{"formula": "bare tetragonal SrTiO3(001), SrO-ended", "case": "ordered monolayer of the sulfonic acid C8H18O3S (R-SO3H → RSO3* + H*, R = octyl, H* on a surface anion), 3.3 molecules per nm², 1 per cell", "xc": "rev-vdW-DF2", "total number of gauche linkages in the tails [per cell]": 0, "average number of bonds to the surface [per molecule]": 4, "mean bond length between adsorbate O and surface Sr [Å]": 2.72}
{"formula": "alpha-quartz GeO2", "sg": "#152", "case": "Si–Al defect pair (SiGe–AlGe), charge -1, atom: Al with 4 O at 1.74 to 1.75 Å, part of the defect", "xc": "DFT-r2SCAN", "Al Bader charge q (ground state) [e]": 2.50}
{"formula": "unpassivated Ta(110) surface", "case": "reaction BH3 → BH2* + H* (dissociative adsorption), 1.23 nm² cell", "xc": "r2SCAN+rVV10", "remark": "this method missed its lab check on barriers", "activation barrier relative to the adsorbed state [eV]": 0.09, "saddle-point energy relative to the separated reactants [eV]": -3.09, "Ea,rev [eV]": 0.62}
{"formula": "S-covered W(110) at a coverage of 10.6 S atoms/nm², starting from the clean surface", "case": "0.85 nm² cell", "xc": "RPBE//r2SCAN+rVV10", "remark": "r2SCAN+rVV10 missed its lab check on level shifts", "work function Φ [eV]": 4.78, "ΔWF vs. unmodified surface [eV]": 0.14}
{"formula": "CH2C adsorbed on Al-terminated Ni2Al3(10-11)", "xc": "RPBE//rev-vdW-DF2", "remark": "the same calculation in rev-vdW-DF2 missed its lab check", "formation energy with CH4(g) and H2(g) as reference states [eV]": 2.23}
{"formula": "Al–P oxidation by Br2(aq) in AlP modeled as the Al(OH)2(H2O)-PH2 cluster", "case": "3 further explicit waters, etchant at 1 mol/L, multistep oxidation", "xc": "ωB97M-V/C-PCM//B3LYP-D4", "remark": "this method missed its lab check; includes the metal's uptake of water; the metal may hold too few waters", "reactant-complex free energy at 25 °C, referenced to the free reactants [kJ/mol]": -5.4, "Gibbs energy of the intermediate relative to the separated reactants (with the bond whole and no new group other than water on the metal after the oxidant has split, 25 °C) [kJ/mol]": -206.9, "ΔG of the product complex vs. separated reactants (25 °C) [kJ/mol]": -367.7}
{"formula": "the aqueous reaction Br2 + Cd(OH)(SH)(H2O)2 → SHBr + CdBr(OH)(H2O)2", "case": "undissociated molecules at 1 mol/L in pure water, no explicit solvent", "xc": "PBE0-D3(BJ)/SMD//B3LYP-D4", "remark": "checked against only a few measurements", "Gibbs free energy of reaction at 25 °C [kJ/mol]": -91.1}
{"formula": "H2* → 2 H* on F-precovered Mo(110) (10.7 F/nm²)", "case": "1.12 nm² cell", "xc": "harmonic transition-state theory on rev-vdW-DF2", "remark": "this method missed its lab check on clean surfaces' barriers; the layer has a lower arrangement that the search missed; any barrier to entering the layer is left out", "log10 of the probability of reaction per impinging gas molecule at 300 °C, provided the layer does not block it": -1.8}
{"formula": "extra H atom at an interstitial site near the amorphous HfO2/amorphous Al2O3 interface", "case": "1.0 Å into the amorphous Al2O3 from interface 1, bonded to 1 O at charge +1, bonded to 1 Al + 1 Hf at charge -1, Fermi level at the VBM of amorphous HfO2, against H2 molecules", "xc": "DFT-r2SCAN", "remark": "one site in one model; not checked against measurements", "E_form(q = +1) [eV]": -2.26, "E_form(q = -1) [eV]": 3.52}
{"formula": "α-cristobalite SiO2(101) with a single-silanol density of 4.9 nm⁻²", "case": "reaction O-GaEt2* + H2 → O-GaHEt* + C2H6 (co-reactant's ligand exchange; following O-H* + GaEt3 → O-GaEt2* + C2H6; the grafted Ga is bonded to one O and one OH of the surface), 1.63 nm² cell", "xc": "HSE06-D3(BJ)//r2SCAN+rVV10 with a CCSD(T) cluster correction", "remark": "r2SCAN+rVV10 missed its lab check on barriers", "energy barrier relative to the adsorbed reactants [eV]": 2.03, "relative energy of the TS (separated reactants = 0) [eV]": 1.95, "Ea,rev (from adsorbed products) [eV]": 2.61, "overall Ea (max. rise from any state to a later state, incl. desorption) [eV]": 2.03}
{"formula": "Cu(111) (clean surface)", "case": "surface Cu atom (bonded to 9 Cu, and to Si of the adsorbate; level with the adsorbate-free surface's top heavy atom; one of 2 alike) beside reacted SiH3(OH) (split into H3OSi (on Cu) and H (on Cu)), coverage 1.14 per nm²", "xc": "r2SCAN ΔSCF on r2SCAN+rVV10 geometries", "remark": "its lab check passed, but had no case like this; other products may be lower", "Cu 2p3/2 binding energy (referenced to the Fermi level, calibrated to one measured line) [eV]": 932.86, "Cu 2p3/2 binding energy shift relative to the substrate peak [eV]": 0.06, "ΔBE_initial(Cu 2p3/2) vs. substrate peak [eV]": 0.05, "final-state contribution to the Cu 2p3/2 core-level shift relative to the substrate peak [eV]": 0.01}
{"formula": "ZrSiO4", "sg": "I41/amd", "case": "vacancy of Si, net spin 1 μB at charge -1 and 0 μB at charge -2, in a metastable form at charge -1", "xc": "HISS", "remark": "one charge is never the lowest (negative U)", "ΔQ (-1/-2) [amu^½ Å]": 4.20, "maximum atomic displacement between charge states -1 and -2 [Å]": 0.40}
{"formula": "reaction AlH2(EtCp)* → AlH2* + (EtCp)* on Al-terminated NiAl(100)", "xc": "optB88-vdW//rev-vdW-DF2", "remark": "this method puts whole depositions too far uphill; an adsorbate's ring lies on the surface, and has nearly left its metal", "reaction energy for separately adsorbed reactants and products [eV]": -0.56}
{"formula": "formation of GeH3 and NH3 from GeH4 and NH2 via gas-phase abstraction", "xc": "transition-state theory with Eckart tunneling on PBE0-D3(BJ)//ωB97X-D3(BJ)", "log₁₀ of the rate coefficient in cm³ molecule⁻¹ s⁻¹ at 100 °C in the high-pressure limit": -11.4, "log₁₀ of the rate coefficient in cm³ molecule⁻¹ s⁻¹ at 200 °C in the high-pressure limit": -11.3, "log₁₀ of the rate coefficient in cm³ molecule⁻¹ s⁻¹ at 300 °C in the high-pressure limit": -11.2, "log₁₀ of the rate coefficient in cm³ molecule⁻¹ s⁻¹ at 400 °C in the high-pressure limit": -11.1}
{"formula": "B1 MgO", "case": "Al interstitial (Al_{i}), in the lowest form on its migration path", "xc": "DFT-r2SCAN", "remark": "not checked against measurements", "relaxation volume (charge state +1, electron reservoir at the VBM) [Å³]": 29.2, "relaxation volume in charge state +1 with the Fermi level at the conduction band minimum [Å³]": 39.0}
{"formula": "rock salt Al0.75Sc0.25N with Mg on 2.08% of the cation sites and Zr on 2.08% of the cation sites", "case": "stress-free, one quasi-random Al34Sc12ZrMgN48 cell", "xc": "HSE06 on r2SCAN+rVV10 geometries", "remark": "the same calculation in r2SCAN+rVV10 missed its lab check", "energy relative to the wurtzite phase [meV per formula unit]": 152.8}